Computed values

Crystal	Case	Theory	Remark	Result
the CsCl-type NiAl(110) / CsCl-type IrAl(110) junction	listed from the bottom up, strained by up to 2.3%, close-packed rows parallel	PBEsol + Landauer transport	the same calculation in r2SCAN missed its lab check on sharp joins of pure metals; an idealized interface	specific resistance 3.89 fΩ m²; mean electron reflection probability (incident from the lower NiAl) 82.9 %; mean electron reflection probability (incident from the upper IrAl) 51.2 %; Landauer conductance per area 0.1723 ×10¹⁵ S/m²
2×1-reconstructed Si(100) with each dimer atom terminated by one H	reaction Si-H* + SiH2I2 → Si-SiH2I* + HI (ligand exchange on a hydrogen-ended surface), surface supercell of 1.18 nm²	RPBE//r²SCAN+rVV10	not checked against measurements	activation barrier (from the adsorbed state) 1.92 eV; transition-state energy (relative to the separated reactants) 2.24 eV; reverse barrier (from the adsorbed products) 1.39 eV; overall barrier (largest rise from any state to a later one, desorption included) 2.24 eV
unfunctionalized (0001) face of hexagonal La2O3	surface O atom (bonded to 5 La; 2.0 Å below the adsorbate-free surface's top heavy atom) beside the adsorbed product of the step HfCl4 → HfCl3* + Cl*, θ = 0.83 nm⁻²	r²SCAN on r²SCAN+rVV10 geometries	the product may have lower forms; a little less sure, as it converged slowly	Bader charge of O (with the core hole, counting its charge) -0.85 e
a-Al2O3/a-In3GaZn2O8 stack	O atom (bonded to 2 Al at 1.69 to 1.70 Å with an angle of 136°; 3.7 Å from the defect's centre; 1.9 Å into the amorphous Al2O3 from the interface) at an O vacancy (charge +2; 4.2 Å into the amorphous Al2O3 from the interface) in a stack	r²SCAN ΔSCF on HSE06 geometries	atoms' shifts narrowly missed their lab check; one small model of the interface; includes a wider rearrangement of the stack; includes this model's interface dipole	core-level O 1s binding-energy shift (relative to the mean line inside the amorphous In3GaZn2O8 without the defect) -0.02 eV
Si(OEt)4 adsorbed on α-cristobalite SiO2(101) with 2.4 OSiMe3 and 2.4 OH per nm²	molecular adsorption, coverage 0.61 nm⁻²	r²SCAN+rVV10	one of several forms of this termination	deformation energy of the surface 0.28 eV; deformation energy of the adsorbate 0.16 eV; interaction energy of the deformed adsorbate and surface -1.35 eV; nonlocal dispersion term of the adsorption energy -0.75 eV
isolated neutral Cu–Tc atom pair	lowest-energy electronic solution found, head-on encounter, energy as ECM	scalar-relativistic MP2	not checked against measurements	distance of closest approach (at 1 eV) 1.855 Å; distance of closest approach (at 3 eV) 1.735 Å; distance of closest approach (at 1000 eV) 0.606 Å; distance of closest approach (at 3000 eV) 0.4312 Å
gaseous WBr4	10 Pa in 100 Pa N2	unimolecular rate theory on r²SCAN-D4//PBE0-D3(BJ)	the same calculation in ωB97M-V missed its lab check on main-group rates	log10 of an upper bound on the total one-step unimolecular decomposition rate in s⁻¹ (100 °C) -29.2; log10 of an upper bound on the total one-step unimolecular decomposition rate in s⁻¹ (200 °C) -19.7; log10 of an upper bound on the total one-step unimolecular decomposition rate in s⁻¹ (300 °C) -13.7; log10 of an upper bound on the total one-step unimolecular decomposition rate in s⁻¹ (400 °C) -9.7; temperature at which an upper bound on the total one-step unimolecular decomposition rate reaches 0.01 s⁻¹ 770 °C
clean Si(001)-2×1	reaction GeH2(g) → GeH2* (addition to dangling bonds; the Ge atom bridges the two sites) at neighbouring atoms of two dimers in one row (bare Ge and bare Ge), 2.36 nm² cell	HSE06-D3(BJ)//r²SCAN+rVV10	not checked against measurements; a state with two lone dangling bonds may have a lower, spin-polarized form	reaction energy (from the separated reactants to the product) -2.65 eV
(Ca, Ti)-codoped w-AlN with Ca on 16.7% and Ti on 16.7% of cation sites	(0001) monodomain film, in-plane biaxial strain +1%, a single quasi-random Al32Ca8Ti8N48 configuration	r²SCAN+rVV10	this method missed its lab check	piezoelectric constant d33,f of a clamped film (along its normal) 7.57 pm/V
amorphous In-Ga-Zn oxide (In:Ga:Zn = 5:1:3)	O atom (bonded to 1 Ga and 2 Zn; 3.09 Å from the defect) at interstitial H (charge -1; as H on metal; nearest metals In at 1.8 Å, Zn at 1.9 Å, In at 2.7 Å, Zn at 2.8 Å and Zn at 3.6 Å)	r2SCAN	such values missed their lab check; a learned potential made the glass; usually not the lowest form at this charge	quadrupole coupling C_Q of ¹⁷O 4.94 MHz; field-gradient asymmetry η 0.30
gas-phase dissociation PhNO2 → C6H4NO2 (SMILES O=[N+]([O-])c1[c]cccc1) + H	parent molecule: nitrobenzene	CCSD(T)//ωB97X-D3(BJ)	not checked against measurements	bond dissociation energy at 0 K 4.92 eV
an isolated pair of neutral Ti and Ba atoms	lowest electronic state found, classical scattering by the repulsive part of the potential, by centre-of-mass energy	scalar-relativistic PBE0	not checked against measurements	momentum-transfer cross section (at 100 eV) 4.73 Å²; momentum-transfer cross section (at 300 eV) 2.89 Å²; momentum-transfer cross section (at 1000 eV) 1.48 Å²; momentum-transfer cross section (at 3000 eV) 0.765 Å²